When Sr2Al2O5 in Pbca is calculated with DFT-r2SCAN, the cell volume per atom is 13.7 Å³ per atom. When BaNiOsO6 in P312 is calculated with DFT-r2SCAN, the G-modulus is 28 GPa and the Young's modulus E is 76 GPa.